Calculated properties

Formula	Space group	Theory	Shear modulus (Hill average) [GPa]	Young's modulus (Hill average) [GPa]	Elastic constant C11 [GPa]	Elastic constant C12 [GPa]	Elastic constant C13 [GPa]
CsSbTe₂	R3m	DFT-PBEsol	14.41	36.87	42.77	17.39	20.01